When C4N5Se3 (P-1) (+2% biaxial strain in the (001) plane) is calculated with MS1 (remark: doubtful: the average over energy may be far from the value at the Fermi level itself, and can even change the other way), the density of states within about 0.4 eV of the Fermi energy is 0.194 states/eV per atom. When TiTe2 (Pa-3) is calculated with DFT (LDA), the density of states within about 0.4 eV of the Fermi energy is 1.321 states/eV per atom, the highest spin magnetic moment among all atomic sites is 0.000 μ_B and the spin polarisation in the vicinity of the Fermi level is 32.84 %. We ran rev-vdW-DF2 on Zr4HfSe5Te5 (P3m1) (on the lattice of HfTi4Se5Te5) and found that its density of states within about 0.4 eV of the Fermi energy is 0.332 states/eV per atom. When PbCuHf (Pnma) (+2% biaxial strain in the (100) plane) is calculated with DFT (PBEsol), the density of states within about 0.4 eV of the Fermi energy is 0.531 states/eV per atom, the strain energy per atom is 7.076 meV atom⁻¹ and the ⟨σ∥⟩ (tension positive) is 2.973 GPa. When TaNb2Mo3 (P4/mmm) is calculated with hybrid DFT (HSE06), the density of states within about 0.4 eV of the Fermi energy is 0.609 states/eV per atom. We ran DFT (r2SCAN) on NbCo2 (P63/mmc) (+1.6% biaxial strain in the (0001) plane, other dimensions held) and found that its density of states within about 0.4 eV of the Fermi energy is 1.261 states/eV per atom, its spin polarisation in the vicinity of the Fermi level is -14.33 % and its highest spin magnetic moment among all atomic sites is 1.691 μ_B. We ran DFT (LDA) on Ni7Co2Fe3 (C2) (-2% biaxial strain in the (001) plane) and found that its density of states within about 0.4 eV of the Fermi energy is 0.802 states/eV per atom, its spin polarisation in the vicinity of the Fermi level is -52.83 % and its highest spin magnetic moment among all atomic sites is 2.844 μ_B. We ran GFN1-xTB (tight binding) on SnW3Se8 (P-6m2) (remark: doubtful: it relaxed to a cell whose proportions differ from the given one's by over 8%) and found that its density of states within about 0.4 eV of the Fermi energy is 0.147 states/eV per atom. When FeAu2GeSe4 (Pmn2_1) is calculated with mBEEF (remark: not the ground state), the density of states within about 0.4 eV of the Fermi energy is 0.287 states/eV per atom, the spin polarisation in the vicinity of the Fermi level is -27.54 % and the highest spin magnetic moment among all atomic sites is 3.229 μ_B. When AlRuCo3Ti3 (C222_1) is calculated with DFT (r2SCAN), the density of states within about 0.4 eV of the Fermi energy is 0.398 states/eV per atom, the spin polarisation in the vicinity of the Fermi level is 79.50 % and the highest spin magnetic moment among all atomic sites is 1.214 μ_B. When Au2Pt9Mn (P4/mmm) is calculated with vdW-DF-cx, the density of states within about 0.4 eV of the Fermi energy is 0.957 states/eV per atom, the spin polarisation in the vicinity of the Fermi level is 7.86 % and the highest spin magnetic moment among all atomic sites is 3.772 μ_B. When Ru8Mn4SbAs3 (Pm-3m) is calculated with DFT (PBEsol), the density of states within about 0.4 eV of the Fermi energy is 0.608 states/eV per atom, the spin polarisation in the vicinity of the Fermi level is 75.61 % and the highest spin magnetic moment among all atomic sites is 3.393 μ_B. When Hf3TiP4 (P-3m1) is calculated with TM, the density of states within about 0.4 eV of the Fermi energy is 0.312 states/eV per atom. When Cu2SiSe3 (Cm) (Cm order with 50% unlike pairs) is calculated with WC, the density of states within about 0.4 eV of the Fermi energy is 0.288 states/eV per atom. We ran DFT (r2SCAN) on GaRhIrSc3 (I4/mmm) and found that its density of states within about 0.4 eV of the Fermi energy is 0.418 states/eV per atom. When Ge8SiC7 (P3m1) (at 0.5 GPa) is calculated with GFN1-xTB (tight binding), the density of states within about 0.4 eV of the Fermi energy is 0.249 states/eV per atom.